{"formula": "orthorhombic GdMnFeO5", "sg": "Pbam", "case": "(100)-oriented surface", "xc": "r²SCAN", "ionisation energy [eV]": 5.2}
{"formula": "orthorhombic lanthanum titanium oxynitride (LaTiO2N)", "sg": "I2_12_12_1", "case": "(110)-oriented surface", "xc": "r²SCAN", "surface energy σ [J m⁻²]": 1.5}